Calculated properties

Al2In8AsPSb8 [C222, #21]; hybrid DFT (HSE06); average nearest-neighbor distance around As (CN = 4): 2.698 angstrom
Al4In4As5PSb2 [P1, #1]; hybrid DFT (HSE06); average nearest-neighbor distance around As (CN = 4): 2.557 angstrom
Ir2Ru2La2As3P [C2, #5]; DFT (r2SCAN); average nearest-neighbor distance around As (CN = 4): 2.444 angstrom; average nearest-neighbor distance around P (CN = 4): 2.313 angstrom
AlB3PSbAs2 [Cm, #8]; DFT (r2SCAN); average nearest-neighbor distance around As (CN = 4): 2.218 angstrom; average nearest-neighbor distance around Sb (CN = 4): 2.342 angstrom
Al4Ga4AsPSb6 [Cm, #8]; DFT (r2SCAN); average nearest-neighbor distance around As (CN = 4): 2.556 angstrom; average nearest-neighbor distance around P (CN = 4): 2.485 angstrom
Ga8N2As3PSb2 [C2, #5]; hybrid DFT (HSE06); average nearest-neighbor distance around As (CN = 4): 2.453 angstrom; average nearest-neighbor distance around P (CN = 4): 2.388 angstrom
Al7P4SbAs2 [P1, #1]; DFT (r2SCAN); average nearest-neighbor distance around As (CN = 4): 2.457 angstrom
Ru2Ba2AsP [Imma, #74]; DFT (r2SCAN); average nearest-neighbor distance around As (CN = 4): 2.444 angstrom
Al5InAs6 [Pm, #6]; DFT (r2SCAN); average nearest-neighbor distance around As (CN = 4): 2.489 angstrom
Li4H16As3PC4O12 [P1]; HSE06+D3; average nearest-neighbor distance around As (CN = 4): 1.746 angstrom
Ga5AsNSb3 [Cm, #8]; DFT (r2SCAN); average nearest-neighbor distance around As (CN = 4): 2.501 angstrom; average nearest-neighbor distance around N (CN = 4): 2.111 angstrom
Al5PSbAs3 [Cm]; DFT (PBEsol); average nearest-neighbor distance around As (CN = 4): 2.467 angstrom; average nearest-neighbor distance around Sb (CN = 4): 2.624 angstrom
Al6In2AsPSb6 [Cm, #8]; hybrid DFT (HSE06); average nearest-neighbor distance around As (CN = 4): 2.575 angstrom; average nearest-neighbor distance around P (CN = 4): 2.513 angstrom
Al3AsP2 [Cc]; DFT (PBEsol); average nearest-neighbor distance around As (CN = 4): 2.448 angstrom; average nearest-neighbor distance around P (CN = 4): 2.374 angstrom
Ga4Al6P2Sb3As5 [C2]; hybrid DFT (HSE06); average nearest-neighbor distance around As (CN = 4): 2.467 angstrom; average nearest-neighbor distance around Sb (CN = 4): 2.617 angstrom
Ga2SbAs [Cm, #8]; DFT (r2SCAN); average nearest-neighbor distance around As (CN = 4): 2.500 angstrom; average nearest-neighbor distance around Sb (CN = 4): 2.617 angstrom